DFT results

Q: What does DD-PBE0 + transition-state theory with r²SCAN prefactors give for interstitial H in amorphous InGaZnO4 (cooled at 270 K/ps) (mean over sites) (remark: a learned potential made the glass; not checked against measurements; in r2SCAN it would probably ionise first at some sites)?
A: The log10 of the hop rate (s⁻¹) for the lowest-barrier H jump between metal atoms, charge state -1, 100 °C is 1.9, the log10 of the hop rate (s⁻¹) for the lowest-barrier H jump between metal atoms, charge state -1, 250 °C is 5.1 and the log10 of the hop rate (s⁻¹) for the lowest-barrier H jump between metal atoms, charge state -1, 400 °C is 6.9.